The (001) surface of CsI3 [Pnma] (10.5 Å film) was studied in MS2, where its E_vac − E_CBM equals 4.0 eV. Within HSE06 hybrid DFT, an isolated sheet of AsBrSn2 [No. 31] (1 layer) is found to have an E_vac − E_CBM of 4.4 eV. Within DFT (PBE), a (001)-oriented Ba2MnO3 surface [No. 15] (19.0 Å film) (remark: not the ground state) is found to have an E_vac − E_CBM of 1.6 eV. The (11-20) surface of GaAl3AsSb3 [R3m] (4.3 Å film) was studied in DFT-LDA, where its E_vac − E_CBM equals 3.7 eV.